DFT results

amorphous SiO2 surface bearing 4.1 OH groups per nm², reaction [C2H5O]* + MoO2Cl2 → Cl* + [C2H5O]MoO2Cl at a full inhibitor layer of ethanol (bound by EtOH + OH* → C2H5O* + H2O; 3.4 per nm²), 1.45 nm² surface unit cell, gas-phase pressure of 10 Pa / transition-state theory on optB88-vdW//r²SCAN+rVV10 (remark: not checked against measurements; an unconfirmed saddle; one patch of a glass that a learned potential made; the slab has a lower form; with estimated vibrations) / Arrhenius activation energy referenced to the adsorbed state at 400 °C: 1.10 eV / log10 of the forward rate constant from the adsorbed state (s⁻¹) at 400 °C: 3.3 / log10(k_rev/s⁻¹) at 400 °C: 9.4 / log10 of the reactive sticking coefficient at 400 °C: -8.8